Simulation summary

- rhombohedral Cu2NiMoO6 in #146: SevenNet-0 (machine-learned potential) C44 21.40 GPa, Voigt-Reuss-Hill Poisson ratio ν_VRH 0.382, longitudinal wave velocity of the polycrystalline aggregate 5.093 km/s, shear sound speed (polycrystalline) 2.227 km/s, θ_D from the mean sound velocity 338.7 K
- HfFe4Zr in F-43m: DFT (r2SCAN) C44 102.2 GPa, max. atomic spin moment m_s 2.480 μ_B, Voigt-Reuss-Hill Poisson ratio ν_VRH 0.239, longitudinal wave velocity of the polycrystalline aggregate 5.337 km/s, shear sound speed (polycrystalline) 3.127 km/s, θ_D from the mean sound velocity 421.4 K
- ZrTaTi2V2Ru2 in P-4m2: PET-OMat-S (machine-learned potential) C44 51.47 GPa, highest phonon frequency at q = 0 for the cell used in the calculation 240.4 1/cm, Voigt-Reuss-Hill Poisson ratio ν_VRH 0.330, longitudinal wave velocity of the polycrystalline aggregate 5.075 km/s, shear sound speed (polycrystalline) 2.555 km/s, θ_D from the mean sound velocity 338.4 K
- rhombohedral Ru3Ir2Cu2 in #166: MACE-MPA-0 (machine-learned potential) C44 95.35 GPa, Voigt-Reuss-Hill Poisson ratio ν_VRH 0.285, longitudinal wave velocity of the polycrystalline aggregate 5.441 km/s, shear sound speed (polycrystalline) 2.986 km/s, θ_D from the mean sound velocity 413.9 K
- trigonal In5GaSb6 in #156: PET-OMAD-S (machine-learned potential) C44 16.79 GPa, Voigt-Reuss-Hill Poisson ratio ν_VRH 0.300, calculated Vickers hardness (empirical relation) 2.912 GPa, longitudinal wave velocity of the polycrystalline aggregate 3.455 km/s, shear sound speed (polycrystalline) 1.846 km/s, θ_D from the mean sound velocity 190.2 K
- tetragonal AgCu2I4 in #111: MACE-MPA-0 (machine-learned potential) C44 8.94 GPa, Voigt-Reuss-Hill Poisson ratio ν_VRH 0.331, longitudinal wave velocity of the polycrystalline aggregate 2.277 km/s, shear sound speed (polycrystalline) 1.145 km/s, θ_D from the mean sound velocity 118.3 K
- tetragonal CoRhAu in #129: MACE-MPA-0 (machine-learned potential) C44 51.81 GPa, Voigt-Reuss-Hill Poisson ratio ν_VRH 0.354, longitudinal wave velocity of the polycrystalline aggregate 4.211 km/s, shear sound speed (polycrystalline) 2.002 km/s, θ_D from the mean sound velocity 273.8 K
- La2GeBr2 in R-3m: PET-OMAD-S+D3(BJ) (machine-learned potential) C44 11.50 GPa, Voigt-Reuss-Hill Poisson ratio ν_VRH 0.373
- tetragonal MnCo2PtNi4 in #123: SevenNet-0 (machine-learned potential) C44 88.25 GPa, Voigt-Reuss-Hill Poisson ratio ν_VRH 0.366, longitudinal wave velocity of the polycrystalline aggregate 5.293 km/s, shear sound speed (polycrystalline) 2.436 km/s, θ_D from the mean sound velocity 359.1 K
- rhombohedral Mg2Sc2Pt3 in #166: PET-OMAD-S (machine-learned potential) C44 40.46 GPa, Voigt-Reuss-Hill Poisson ratio ν_VRH 0.318, longitudinal wave velocity of the polycrystalline aggregate 4.108 km/s, shear sound speed (polycrystalline) 2.120 km/s, θ_D from the mean sound velocity 268.4 K
- PdAgZnTl in F-43m: DFT (PBEsol) C44 19.59 GPa, Voigt-Reuss-Hill Poisson ratio ν_VRH 0.467
- rhombohedral Sc4AgCu2Zn in #166: PET-MAD-S 1.6 (machine-learned potential) C44 37.75 GPa, Voigt-Reuss-Hill Poisson ratio ν_VRH 0.280, longitudinal wave velocity of the polycrystalline aggregate 4.948 km/s, shear sound speed (polycrystalline) 2.737 km/s, θ_D from the mean sound velocity 345.2 K